Computed values

Compound	Space group	Functional	Remark	Heat of formation [eV/atom]	measured
Al₄PN₃	#221	LAK	-	-0.5	-
ScBN₂	#156	vdW-DF-cx	doubtful: it includes the strain energy of another functional's geometry	-1.1	-
RuRh2Pt6	C2/m	MACE-MPA-0 (machine-learned potential)	-	0.0	-
Ta₃Mo₈	#12	rev-vdW-DF2	doubtful: it includes the strain energy of another functional's geometry	-0.1	-
Ti₄Ru₂Fe₄Ir₂ZnGa₃	#42	DFT (r2SCAN)	doubtful: it includes the strain energy of another functional's geometry	-0.5	-
CoPt₃Cu₃	#160	DFT-PBEsol	-	0.1	-
IrAsSe	#198	DFT (r2SCAN)	-	-0.6	-
Ti3Nb3Ta2C6	Pm	r2SCAN+SOC	doubtful: it includes the strain energy of another functional's geometry	-0.8	-
PdPtSi₂	#31	AM05	doubtful: it includes the strain energy of another functional's geometry	-0.7	-
CsRu₂AsP	#63	DFT (r2SCAN)	-	-0.6	-
KLiMgO₂	#12	DFT-PBEsol	-	-2.0	-
Ba₃SrCa₂Tc₂O₁₂	#81	DFT (r2SCAN)	-	-2.7	-
MoOCl₄	#79	r2SCAN+rVV10	-	-1.3	MoOCl4 (phase not stated): formation enthalpy = -662 kJ/mol (298 K, hydrolysis calorimetry)
SrScSn	#129	hybrid DFT (HSE06)	doubtful: it includes the strain energy of another functional's geometry	-0.6	-
Rb2NaRhCl6	P-3m1	mBEEF	doubtful: it includes the strain energy of another functional's geometry	-1.7	-
Hf₅Ru₄In	#123	DFT-PBEsol	-	-0.6	-
NbV₃Cu₈	#12	DFT-PBEsol	doubtful: it relaxed to a cell whose proportions differ from the given one's by over 8%	0.1	-
Au₃VSe₄	#215	DFT (r2SCAN)	-	-0.3	-
WReS₄	#8	DFT (LDA)	doubtful: it includes the strain energy of another functional's geometry	-0.7	-
BaCaTiSe4	P21/m	DFT-PBEsol	-	-1.6	-
MgHfNiCu	#216	DFT-PBEsol	-	-0.2	-
Cs₂NaLaBr₄Cl₂	#139	DFT (r2SCAN)	-	-2.3	-
Ca₅MnP₄	#8	DFT-PBEsol	not the ground state	-1.0	-
Ti₅NbAl₂C₄	#164	vdW-DF2	-	-0.8	-